Simulation summary

Q: What does DFT-r2SCAN give for an O vacancy holding one H in amorphous In-Si-Zn oxide (In:Si:Zn = 3:1:2) (charge 0, with H bonded to In at 1.99 Å, In at 2.00 Å, In at 2.08 Å, and 2.58 Å from the nearest O) (remark: a learned potential made the glass)?
A: The Bader charge of H is -0.48 e.

Task: estimate the binary-encounter-Bethe (BEB) theory on G0W0 levels//ωB97X-D3(BJ) result for gaseous MoCl2(CO)2 (name: dicarbonyldichloromolybdenum) (remark: not checked against measurements).
Answer: peak total electron-impact ionisation cross-section 17.9 Å² and electron impact energy at maximum σ_ion 76 eV

Q: What does rev-vdW-DF2//r²SCAN+rVV10 give for the reaction N(surface) + 3 HBr(g) → 3 Br(surface) + NH3(g) on initially bare GaN(10-10), after replacing 1.0 N per nm² by 3 Br each (0.99 nm² cell) (remark: not checked against measurements)?
A: The mean differential reaction energy over the range from zero to this coverage is -4.26 eV.

Task: estimate the r²SCAN+rVV10 result for one H2O molecule in GeSe2 in the amorphous state (single-cell bottleneck, center-to-nearest-atom distance 2.05 Å in the pristine glass, closest approach 2.26 Å between H and Se, evaluated at the transition state) (remark: a learned potential made the glass; a lower path may be missing).
Answer: highest harmonic vibrational wavenumber of the guest in the rigid glass 3640 1/cm, harmonic vibrational frequency of the guest's 2nd highest mode with the glass atoms frozen 3570 1/cm, 3rd highest harmonic frequency from the guest-only partial Hessian 1600 1/cm, 4th highest guest harmonic frequency in the frozen-host approximation 460 1/cm, 5th highest guest harmonic frequency in the frozen-host approximation 360 1/cm and 6th highest guest harmonic frequency in the frozen-host approximation 300 1/cm

Q: What does r²SCAN ΔSCF give for Pd on the Ge site in rutile GeO2 (charge 0, atom: Ge with 6 O at 1.86 to 1.92 Å, 2.9 Å from the defect) (remark: such values missed their lab check)?
A: The Ge 2p core-level shift relative to the perfect crystal is -0.16 eV, the Ge 2p BE shift due to initial-state effects, relative to the perfect lattice is -0.13 eV and the final-state contribution to the Ge 2p core-level shift relative to the perfect crystal is -0.03 eV.

Q: What does DFT-r2SCAN give for an O atom (bonded to 1 In, 1 Ga and 1 Zn; 3.27 Å from the defect) at interstitial H (charge -1; as a hydroxyl; nearest metals In at 2.7 Å, In at 2.7 Å, In at 2.7 Å, In at 2.8 Å and Ga at 3.1 Å) in amorphous mixed oxide of indium, gallium and zinc in the atomic proportions 3:1:1 (remark: such values missed their lab check; a learned potential made the glass; metals trap two of the electrons, and in HSE06 such forms are almost never as stable as charge +1; includes a lasting rearrangement of the glass)?
A: The ¹⁷O NMR quadrupolar coupling parameter C_Q is 5.24 MHz and the quadrupole asymmetry parameter η is 0.74.

Task: estimate the r²SCAN+rVV10 result for polar orthorhombic (Pca21) Hf0.5Zr0.5O2 with Zn on 3.12% of the cation sites and compensating vacancies on 1.56% of the O sites (ε = -2% (biaxial), (111) film, Zr16Hf15ZnO63 SQS supercell, uniform P reversal, oxygen moving across the cation planes via a Pbcm structure) (remark: this method missed its lab check; real films switch at far lower fields).
Answer: theoretical intrinsic coercivity from the steepest slope of the polarization-reversal path, forward 14.6 MV/cm and E_c (intrinsic, max. path slope, backward) 15.0 MV/cm

Task: estimate the DD-PBE0 on HSE06 geometries result for Se on a lattice site in diamond (C) (charge +1, spin 1/2, about Cs symmetry, nucleus: C with 3 C at 1.49 to 1.54 Å and 1 Se at 1.80 Å, 1.8 Å from the atom with the most spin, mean of 2 alike).
Answer: ¹³C Fermi contact term a 85.1 MHz, ¹³C anisotropic hyperfine parameter b (A∥ = a + 2b) 15.7 MHz and ∫(ρ↑ − ρ↓) dV over the atom's Voronoi cell 0.133 electrons

Q: What does r²SCAN ΔSCF on r²SCAN+rVV10 geometries give for a surface Al atom (bonded to 3 O, and to Cl of the adsorbate; 0.3 Å above the adsorbate-free surface's top heavy atom; one of 3 alike) beside intact adsorbed InCl3 on bare α-Al2O3 (0001) substrate (surface coverage 0.73 nm⁻²) (remark: its lab check passed, but had no case like this; its calibration, in a metal, may not carry over)?
A: The Al 2p3/2 core ionization energy (relative to the vacuum level of the surface with no adsorbate, calibrated using one experimental peak) is 79.08 eV.

Q: What does DFT-PBEsol give for an atom of copper in place of silicon at the coincidence boundary between Si-terminated (111) CoSi2 and N-terminated (0001) TaN of the WC structure type (one solute atom per 0.86 nm², with TaN strained -2.2% and -2.2% to fit a 7:12 surface-cell match at 10.9° rotation) (remark: the same calculation in r2SCAN missed its lab check; an idealized interface, with no sites tried inside the TaN; a lower structure may exist; the clean interface may be only metastable; the conductor would break within itself first; the fracture surfaces are metastable)?
A: The free-surface minus interface segregation energy per solute atom (Rice-Wang, negative = embrittling), with the solute on the CoSi2 fracture surface is 0.78 eV.

Q: What does DD-PBE0 on HSE06 geometries give for the complex formed by La on the Zr site and an O-site vacancy in monoclinic ZrO2 [P21/c, #14] (charge +2, spin 1/2, on the O site with 3 Zr at a mean 2.09 Å, about C1 symmetry, nucleus: Zr with 7 O at 2.07 to 2.22 Å, 4.37 Å from the atom with the most spin)?
A: The ⁹¹Zr quadrupole coupling constant C_Q is -40.7 MHz and the ∫(ρ↑ − ρ↓) dV over the atom's Voronoi cell is 0.001 electrons.

Task: estimate the DD-PBE0 on HSE06 geometries result for Ti on Al's site next to Zr on Al's site in wurtzite AlN [P63mc] (charge +1, spin 1/2, about Cs symmetry, nucleus: Al with 4 N at 1.88 to 1.93 Å, 3.0 Å from the atom with the most spin) (remark: the isotropic part lacks core polarization).
Answer: a_iso(²⁷Al) 23.1 MHz and ²⁷Al anisotropic hyperfine constant b (A∥ = a + 2b) 1.08 MHz

Q: What does RPBE ΔSCF on r²SCAN+rVV10 geometries give for a Co atom (bonded to 4 C, and to Ir of the surface) of intact adsorbed dicobalt hexacarbonyl tert-butylacetylene on Ir(111) (clean surface) (surface coverage 0.63 nm⁻²) (remark: not checked against measurements; partly dissociated, with a bond stretched by over 18%; at best metastable, as a reacted form is lower; less sure for a transition metal in a compound)?
A: The core-level Co 2p3/2 binding-energy shift (relative to Co bonded to 5 C and Co in gaseous CCTBA, after adding the adsorbate-free surface's work function) is -2.60 eV.

Task: estimate the DFT-r2SCAN result for a free-standing (111) nanofilm (thickness 0.87 nm) of TiSi2 [Fddd, #70] (a < b < c setting, 14 atomic layers, Si-terminated on both faces with the cut 0.28 Å above the next Si layer, ordered H adlayer of 4.4 atoms/nm² on the top face, 300 K, current along [10-1]) (remark: not checked against measurements; for the clean film: partly reconstructed from the ideal cut).
Answer: fraction of the adsorbate-free film's ballistic conductance along the same lattice direction 0.836

Q: What does HISS give for Ag on Sn's site in rutile SnO2 [P42/mnm] (net spin 2 μB at charge -1 and 1 μB at charge -2) (remark: such barriers missed their lab check, and real ones can be far lower)?
A: The classical barrier for electron capture at charge state -1 (configuration-coordinate diagram) is 0.00 eV, the Marcus barrier height for electron trapping at the defect with charge -1 is 0.00 eV, the classical hole-capture energy barrier from the crossing of the configuration-coordinate curves, initial charge -2 is 1.57 eV and the Marcus barrier for hole capture in charge state -2 is 1.18 eV.

Task: estimate the DFT-r2SCAN result for a Ga atom (bonded to 4 O; 3.12 Å from the defect) at interstitial H (charge -1; as H on metal; nearest metals Ga at 1.5 Å, Ga at 2.6 Å, Zn at 2.9 Å, Zn at 3.0 Å and Ga at 3.1 Å) in amorphous gallium-zinc oxide (1:2 Ga:Zn) (remark: such values missed their lab check; a learned potential made the glass; usually not the lowest form at this charge; includes a lasting rearrangement of the glass; the sign means little, as η is near 1).
Answer: C_Q(⁷¹Ga) 12.6 MHz and quadrupole asymmetry parameter η 0.92

Task: estimate the DFT-HSE06 result for the complex formed by B on the C site and Mg on the Si site in 4H-SiC [P63mc, #186] (at the hexagonal Si site and the quasi-cubic C site, total magnetic moment 2 μB (charge +1) and 1 μB (charge 0), metastable state of charge +1) (remark: one charge is never the lowest (negative U); such barriers missed their lab check, and real ones can be far lower).
Answer: classical hole-capture energy barrier from the crossing of the configuration-coordinate curves, initial charge 0 0.00 eV and Marcus barrier for hole capture in charge state 0 0.00 eV

Q: What does rev-vdW-DF2 give for the reaction Sc(CH3)Cp2* → ScCp2* + CH3* on Al/Sc-terminated Al3Sc(111)?
A: The breaking Sc-C bond distance at the TS is 3.09 Å, the imaginary frequency of the transition state (magnitude, rigid slab) is 153 1/cm, the q_Bader(ads) at the TS is -0.56 e and the ΔE_ZPE‡ for the forward reaction is -0.05 eV.

Q: What does r²SCAN+rVV10//rev-vdW-DF2 give for the reaction OC(O)CHC(O)O* → OC(O)CHCO* + O* on Pt(111) (remark: not checked against measurements)?
A: The ΔE_rxn (species adsorbed separately) is 0.04 eV.

Q: What does PBEsol ΔSCF on r²SCAN+rVV10 geometries give for a surface Y atom (bonded to 5 O, and to O of the adsorbate; 0.8 Å below the adsorbate-free surface's top heavy atom) beside reacted acetylacetone (enol) (split into C5H7O2 (on Y) and H (on O)) on bare (111) surface of cubic bixbyite Y2O3 (surface coverage 0.52 nm⁻²) (remark: its lab check passed, but had no case like this; other products may be lower; less sure for a transition metal in a compound)?
A: The ΔBE(Y 3d5/2) vs. the substrate peak is 0.33 eV.

Task: estimate the HSE06 on r²SCAN geometries result for an O atom (bonded to 1 In and 2 Ga; 3.41 Å from the defect) at two interstitial H from a split H2 (charge 0; as one H on metal and a hydroxyl; the metals nearest to either H are In at 1.9 Å, In at 2.4 Å, Ga at 2.4 Å, In at 2.5 Å and In at 2.9 Å) in amorphous In-Ga oxide (In:Ga = 3:1) (remark: such values missed their lab check; a learned potential made the glass).
Answer: ¹⁷O NMR quadrupolar coupling parameter C_Q 5.06 MHz

Task: estimate the r²SCAN on HSE06 geometries result for Cu on a lattice site in diamond-cubic Ge (at the measured lattice, charge 0, spin 1/2, about Cs symmetry, nucleus: Ge with 1 Cu at 2.36 Å and 3 Ge at 2.43 to 2.48 Å, 2.36 Å from the atom with the most spin, mean of 2 alike) (remark: probably depends on the cell's size; sensitive to the k-mesh; rough, as it's sensitive to the k-mesh; the isotropic part lacks core polarization).
Answer: isotropic component of the germanium-73 hyperfine tensor -34.3 MHz and ⁷³Ge axial hyperfine parameter b (defined by A∥ = a + 2b) -6.24 MHz

Q: What does harmonic transition-state theory on RPBE//rev-vdW-DF2 give for the bond-breaking step CH3CH(CH3)OH* → CH3C(CH3)OH* + H* on fluorine-precovered rhodium (111), 9.9 F nm⁻² (supercell area of 1.01 nm²) (remark: the barrier may be too high, as the path starts above the reactants' lowest state; only an estimate, as no saddle converged; may be too fast, as any rise to the separated fragments isn't counted)?
A: The decadic logarithm of the forward rate coefficient in s⁻¹ at 200 °C is -1.2, the decadic logarithm of the forward rate coefficient in s⁻¹ at 300 °C is 1.3 and the decadic logarithm of the forward rate coefficient in s⁻¹ at 400 °C is 3.0.

Q: What does r²SCAN+rVV10 give for the band of the Mo-O stretch of O bonded to Mo and two W (mixed with the symmetric W-O stretch of O bonded to Mo and two W; one mode per cell) at the reacting site after the step MoO2Cl2 → MoO2Cl* + Cl* on W(110) (clean) (1.1 nm² surface cell) (remark: such values missed their lab check in r2SCAN+rVV10; the product may have lower forms)?
A: The harm. freq. is 546 1/cm.

Task: estimate the HSE06 on r²SCAN geometries result for an O atom (bonded to 2 In and 2 Zn; 2.94 Å from the defect) at an O vacancy holding one H (charge +1; as H on metal; the missing O was bonded to 2 In and 2 Zn; nearest metals In at 1.8 Å, In at 2.1 Å, Zn at 2.4 Å, Zn at 2.7 Å and Zn at 2.9 Å) in amorphous In-Ga-Zn oxide (In:Ga:Zn = 5:1:6) (remark: such values missed their lab check; a learned potential made the glass; includes a lasting rearrangement of the glass).
Answer: ¹⁷O NMR quadrupolar coupling parameter C_Q -2.08 MHz

Task: estimate the DFT-r2SCAN result for an O vacancy with added H and OH near the interface of SiO2 on Si0.75Ge0.25(001) strained to Si (d_int = 0.3 Å (in Si0.75Ge0.25, from interface #1)) (remark: one site in one model; a lower structure may be missing; not checked against measurements).
Answer: ΔE of passivation with H2 and O2 molecular references at E_F = E_midgap(Si0.75Ge0.25), negative = exothermic -3.82 eV and passivation reaction energy (negative if exothermic) from H2O (Fermi level at mid-gap of Si0.75Ge0.25) -1.34 eV

Q: What does DFT-r2SCAN give for wurtzite AlN with Be on 8.33% of the cation sites and Zr on 8.33% of the cation sites (stress-free, one quasi-random Al40Be4Zr4N48 cell, uniform polarization reversal through the layered hexagonal structure) (remark: the same calculation in r2SCAN+rVV10 missed its lab check; real films switch at far lower fields)?
A: The theoretical intrinsic coercivity from the steepest slope of the polarization-reversal path, forward is 22.2 MV/cm and the E_c (intrinsic, max. path slope, backward) is 23.5 MV/cm.

Task: estimate the DFT-r2SCAN result for an O atom (bonded to 3 In and 1 Ga; 3.97 Å from the defect) at interstitial H (charge +1; as a hydroxyl; nearest metals In at 2.5 Å, Ga at 2.7 Å, In at 2.7 Å, In at 2.8 Å and Ga at 2.9 Å) in amorphous indium-gallium oxide (1:1 In:Ga) (remark: such values missed their lab check; a learned potential made the glass).
Answer: ¹⁷O NMR quadrupolar coupling parameter C_Q -2.58 MHz and quadrupole asymmetry parameter η 0.61

Q: What does LAK with a full core hole on r²SCAN geometries give for an O atom (neighbours Ga at 1.84 Å (which has 4 O), Ga at 1.88 Å (4 O), In at 2.15 Å (6 O)) in amorphous mixed oxide of indium, gallium and zinc in the atomic proportions 1:4:1 (quenched structure 8, no defects, broadening of 1 eV, energy axis shifted so the ZnO peak matches experiment) (remark: such values missed their lab check; a learned potential made the glass)?
A: The O K-edge absorption onset at a cross section of 0.25 Mb is 532.34 eV, the O K-edge XAS centroid (528–548 eV) is 538.50 eV, the O K-edge XAS peak position (1st of 2 peaks) is 534.3 eV and the O K-edge XAS peak position (peak 2 of 2) is 537.9 eV.

Q: What does ωB97M-V/SMD//B3LYP-D4 give for the cleavage of the Al–P bond by aqueous OH⁻ in the AlCl2(H2O)-PH2 cluster model of AlP (3 additional explicit waters, 1 M etchant, alternative (not the lowest) path, hydrolysis) (remark: this method missed its lab check; the metal has fewer neighbors than in many solids, so may react far more easily than its film; the metal may hold too few waters; ωB97M-V's barriers on metals are below measured ones)?
A: The Gibbs energy of activation at 25 °C taken as the largest increase from the reactants or any preceding minimum is 49.1 kJ/mol.

Task: estimate the HSE06 on r²SCAN+rVV10 geometries result for a bilayer of BiTeCl (Te-Bi-Cl from the bottom) on BiTeCl (Cl-Bi-Te from the bottom) in AcB CbA stacking (bottom-up stacking notation, uppercase anions) (remark: not checked against measurements).
Answer: VBM at Γ relative to the vacuum level above -6.917 eV, contribution of layer 1 from the bottom to the valence band maximum 50 %, contribution of layer 2 from the bottom to the valence band maximum 50 %, CBM at Γ vs. vacuum (top surface) -4.975 eV, layer 1 character of the conduction-band minimum (bottom layer = 1) 50 % and layer 2 character of the conduction-band minimum (bottom layer = 1) 50 %

Q: What does RPBE//r²SCAN+rVV10 give for initially bare tetragonal SrTiO3(001), TiO2-ended, after replacing 0.8 O per nm² by 2 F each (1.21 nm² cell)?
A: The vacuum level shift relative to the unmodified surface, referenced to the electrostatic potential deep in the slab is 0.41 eV.